amorphous Si3N4 with 4.3 NH2 and 4.3 NH per nm², benzenethiol adsorbed, 1.16 nm² cell; rev-vdW-DF2//r²SCAN+rVV10 (remark: not checked against measurements; one patch of a glass that a learned potential made; the slab has a lower form); energy change on adsorption of the intact molecule (negative if bound): -0.75 eV